First-principles data

Formula; Space group; Method; Result
Br6PuSrTl; P-31c; r²SCAN+rVV10; "spacing between the uppermost valence band and the next one of like spin 0.00 eV; splitting between the highest spin-up and highest spin-down valence states 1.02 eV"
Hf2Ni2InBi; I-42d; r2SCAN meta-GGA; compression modulus 127 GPa
Nb4ZnSi; P4/mcc; r2SCAN meta-GGA; "elastic stiffness C11 299 GPa; elastic stiffness C12 129 GPa; elastic stiffness C13 125 GPa; elastic stiffness C33 310 GPa; elastic stiffness C44 128 GPa; elastic stiffness C66 111 GPa"
C6H18CaN2O7; C2/c; r²SCAN+rVV10; "convex hull distance ΔE_hull 62 meV per atom; cohesive energy 4.34 eV/atom; density ρ 1.58 g cm⁻³"
Ga2H8KLi; R-3; HSE06 hybrid DFT; calculated electronic band gap 6.14 eV
Dy2O14S2Te2Zn; P-1; r2SCAN meta-GGA; "elastic stiffness C45 4.7 GPa; elastic stiffness C46 -3.0 GPa; elastic stiffness C56 7.9 GPa"
Y6FeSi2S14; P3; r2SCAN meta-GGA; "modulus of rigidity 29.4 GPa; Young's modulus of elasticity 77.7 GPa; Poisson ratio 0.32; density ρ 3.82 g cm⁻³; bulk modulus under hydrostatic loading 70.4 GPa; universal elastic anisotropy (A_U) 0.86"
Pt4Ta3; I4/mmm; r2SCAN meta-GGA; "DOS(E_F) (with SOC) 0.46 per eV per atom; atomization energy per atom with SOC 6.88 eV/atom"